DFT results

Q: What does r2SCAN give for InSe [Pnnm]?
A: The unit-cell parameter a is 4.840 angstrom, the b is 11.05 angstrom, the unit-cell edge length c is 4.139 angstrom, the ρ is 5.817 g/cc and the mean nearest-neighbour (NN) spacing is 2.648 angstrom.
In experiments on InSe (phase not stated), the density is 5.55 g/cm³.